formula & space group & functional & net magnetic moment μ [μB/atom] \\
\hline
titanium nitride Ti30N31 & P3m1, #156 & r2SCAN & 0.0 \\